| Compound | Symmetry | Case | expt. | Method | Remark | E_form [eV per atom] |
|---|---|---|---|---|---|---|
| orthorhombic Al2Cu2InSc2Sn | Cmmm | - | - | mBEEF | doubtful: it includes the strain energy of another functional's geometry | -0.4 |
| tetragonal Al4Cr | I4/m | ferromagnetic configuration | Al4Cr (ε): formation enthalpy = -85.9 kJ/mol | DFT-PBEsol | - | -0.1 |
| orthorhombic Al5CuMn2 | Amm2 | - | - | DFT-HSE06 | doubtful: it includes the strain energy of another functional's geometry | 0.0 |
| triclinic C23H11F5Te2S2 | P-1 | - | - | rVV10 | - | -0.2 |
| Pd3SeS3Te2 | P3m1 | - | - | rev-vdW-DF2 | - | -0.3 |
| HfTaS2Se2 | C2/m | - | - | RPA@r2SCAN | - | -1.3 |
| hexagonal PtTe | P63/mmc | - | - | DFT-HSE06 | doubtful: it includes the strain energy of another functional's geometry | -0.3 |
| Hf2TiSiO8 | Cmm2 | - | - | DFT-PBEsol | - | -3.2 |
| MgAg5Al4 | P4/mmm | - | - | SevenNet-0 (machine-learned potential) | - | -0.1 |
| tetragonal F2I4K2Pb | I4/mmm | - | - | SCAN+rVV10 | doubtful: it includes the strain energy of another functional's geometry | -1.5 |
| trigonal ClHOSr | P3m1 | - | - | DFT-HSE06 | - | -2.2 |
| cubic Ir7Sn | Fm-3m | - | - | RPA@r2SCAN | - | 0.0 |
| LaBiSc2O6 | Pmn21 | - | - | DFT-r2SCAN | - | -3.2 |
| WRhNi2 | P4/mmm | - | - | DFT-r2SCAN | - | 0.0 |
| FeMoO4Cl | P4/nmm | - | - | r2SCAN+rVV10 | - | -1.8 |
| trigonal C2N2Nb3Ru | P3m1 | - | - | RPA@r2SCAN | - | -0.4 |